Simulation summary

rev-vdW-DF2//r2SCAN+rVV10 gives MoOF4 adsorbed on a full inhibitor layer of acetic acid (bound by AcOH + NH2* → C2H3O2* + NH3; 4.3 per nm²), less one molecule per cell, on a-Si3N4 with 4.3 NH2/nm² and 4.3 NH/nm² (1.16 nm² of surface per supercell) (remark: not checked against measurements; one patch of a glass that a learned potential made; the slab has a lower form) a molecular ΔE_ads (negative for binding) of -1.05 eV.